Within GGA-PBEsol, the (010) surface of Mn2Fe3 (Fmmm) (3.9 Å film) (remark: doubtful) is found to have a surface energy of 2.8 J/m2.

A (010) slab of h-TiAl$_2$ (18.1 Å film) was studied in MACE-MPA-0 (machine-learned potential), where its surface energy equals 1.7 J/m2.

A (110) slab of PbSn$_4$Te$_5$ (I4/mmm, tetragonal) (6.4 Å film) was studied in SCAN (remark: doubtful: it includes the strain energy of another functional's geometry), where its surface energy equals 0.1 J/m2.

Within DFT-LDA, the (010) surface of Ni2GeSi (P21/m) (6.8 Å film) (remark: doubtful: it includes the strain energy of another functional's geometry) is found to have a surface energy of 1.9 J/m2.

A (010) slab of MgAl$_5$ (C2/m, monoclinic) (4.4 Å film) was studied in r²SCAN, where its surface energy equals 1.0 J/m2.

Within PET-OMat-S (machine-learned potential), a (10-11) slab of ilmenite CdTiO$_3$ (R-3, rhombohedral) (13.0 Å film) is found to have a surface energy of 0.9 J/m2.

A (001) slab of TaW$_2$ (Fmmm, orthorhombic) (20.3 Å film) was studied in rev-vdW-DF2 (remark: doubtful: it includes the strain energy of another functional's geometry), where its surface energy equals 3.5 J/m2.

In experiments on Ag (Fm-3m), the mean surface energy is 1.1 J/m² (solid-vapour, at the melting point). Within EAM (force field), the (0001) surface of Ag (R-3m) (14.6 Å film) is found to have a surface energy of 0.9 J/m2.

Within GGA-PBE, a (110) slab of Fe$_2$PtPd (P4/mmm, tetragonal) (5.8 Å film) is found to have a surface energy of 1.9 J/m2.

A (110) slab of FeCoPd$_2$ (Pmmm, orthorhombic) (4.4 Å film) was studied in r²SCAN (remark: doubtful: it includes the strain energy of another functional's geometry), where its surface energy equals 1.7 J/m2.

Within SevenNet-l3i5 (machine-learned potential), a (001) slab of NaCl-type SnSb (6.1 Å film) is found to have a surface energy of 0.1 J/m2.

A (001) slab of CoNiAs$_2$ (Pnnm, orthorhombic) (7.2 Å film) was studied in GGA-PBE, where its surface energy equals 1.0 J/m2.

A (001) slab of C54 TiSi$_2$ (12.8 Å film) was studied in GGA-PBEsol, where its surface energy equals 2.1 J/m2.

Within GGA-PBEsol, a (11-20) slab of CrMnTe$_2$ (P-3m1, trigonal) (6.1 Å film) is found to have a surface energy of 0.7 J/m2.

The (001) surface of RhO2 (P42/mnm) (4.7 Å film) was studied in GGA-PBE, where its surface energy equals 2.1 J/m2.

The (110) surface of gamma-CuI (F-43m) (14.7 Å film) was studied in optB86b-vdW+U (remark: doubtful: it includes the strain energy of another functional's geometry), where its surface energy equals 0.3 J/m2.